Calculations on CoPt4Ge3 (space group I4/mmm) with HSE06 yield a net magnetization of 0.00 μB per atom.

Calculations on Bi2RuFeO6 (space group Cm) with BLYP yield a net magnetization of 0.58 μB per atom.

With HSE06, we obtain for Mn5CuGe2 (space group Amm2) (-3% strain along [010], no Poisson relaxation) a net magnetization of 2.38 μB per atom.

With PBE0-1/3, we obtain for CrBr2 (space group C2/m) a net magnetization of 0.00 μB per atom.